Calculations on a single molybdenum adatom on Ru(0001) whose surface layer is a quarter Cu with r²SCAN+rVV10 (remark: the slab's magnetism may be an artefact; the added element's arrangement is assumed) yield a nearest-neighbor Ru distance at the saddle point of the minimum-barrier hop of 2.15 Å, a Δz from the clean surface's topmost atom, at the saddle point of the hop with the lowest activation energy of 1.52 Å, a Bader charge at the transition state for the most favourable hop of 0.51 e and a magnitude of the adatom's Hirshfeld magnetic moment (spin only) at the easiest hop's transition state of 0.12 Bohr magnetons.